formula, case, functional, remark, result
CO_ads → C_ads + O_ads on Mo(110) (I precoverage = 6.2 nm⁻²), in-plane cell area 1.12 nm², harmonic transition-state theory on r2SCAN+rVV10//rev-vdW-DF2, "the same calculation in rev-vdW-DF2 missed its lab check on clean surfaces' barriers; the barrier may be too high, as the path starts above the reactants' lowest state", "log10 of the forward rate coefficient in s⁻¹ at 200 °C -0.7; log10 of the forward rate coefficient in s⁻¹ at 300 °C 1.5; log10 of the forward rate coefficient in s⁻¹ at 400 °C 3.1; 300 °C reverse rate constant per site at unit coverages, log10(k/s⁻¹) -10.8"
reaction Ti(CH3)2Cp2* + H* → Ti(CH3)2(Cp)* + CpH* on Si/Ti-terminated C54-TiSi2(131) (axes a < b < c), -, harmonic transition-state theory on optB88-vdW//rev-vdW-DF2, "the same calculation in rev-vdW-DF2 missed its lab check on barriers; the path may rise further; only an estimate, as no saddle converged", "log10 of the forward rate constant in s⁻¹ at 200 °C, per site at unit coverages 6.7; log10 of the forward rate constant in s⁻¹ at 300 °C, per site at unit coverages 7.6; log10 of the forward rate constant in s⁻¹ at 400 °C, per site at unit coverages 8.3; 300 °C reverse rate constant per site at unit coverages, log10(k/s⁻¹) -1.7"
"adsorbed CH2CCHCCH2 → adsorbed CH2CCHCCH + adsorbed H on η2-CuAl(001) with Al/Cu termination, lattice axes labelled so that b < c < a", -, harmonic transition-state theory on r2SCAN+rVV10//rev-vdW-DF2, the same calculation in rev-vdW-DF2 missed its lab check on barriers, "log10 of the forward rate coefficient in s⁻¹ at 200 °C -2.2; log10 of the forward rate coefficient in s⁻¹ at 300 °C 0.6; log10 of the forward rate coefficient in s⁻¹ at 400 °C 2.5; 300 °C reverse rate constant per site at unit coverages, log10(k/s⁻¹) 5.1"
CHCCHC* dissociation into CCHC* and CH* on O-precovered Ir(111) (5.8 O/nm²), in-plane cell area 1.03 nm², harmonic transition-state theory on rev-vdW-DF2, "this method missed its lab check on clean surfaces' barriers; the barrier may be too high, as the path starts above the reactants' lowest state; the layer rearranges into a higher form than its reference, and a lower one may exist", "log10 of the forward rate coefficient in s⁻¹ at 200 °C -4.5; log10 of the forward rate coefficient in s⁻¹ at 300 °C -1.5; log10 of the forward rate coefficient in s⁻¹ at 400 °C 0.6; 300 °C reverse rate constant per site at unit coverages, log10(k/s⁻¹) -1.1"